First-principles data

RuNiGe$_4$ (space group No. 166) by SCAN => density of states within about 0.2 eV of the Fermi level 0.484 states/eV per atom
NiO, two-dimensional crystal by GGA-PBE => density of states within about 0.2 eV of the Fermi level 0.640 states/eV per atom, spin polarisation near the Fermi level -44.66 %, largest spin moment on one atom 0.957 μB